First-principles data

Crystal & Space group & Functional & Result \\
\hline
YMg$_6$Hf & Cmmm & r²SCAN & mean Bader charge (Y) 1.00 e; mean Bader charge (Mg) 0.67 e; mean Bader charge (Hf) -5.03 e \\
double perovskite Sr$_2$YTaO$_6$ & - & r²SCAN & mean Bader basin volume (Sr) 16.5 Å³; mean Bader basin volume (Y) 12.0 Å³; mean Bader basin volume (Ta) 8.9 Å³; mean Bader basin volume (O) 14.5 Å³ \\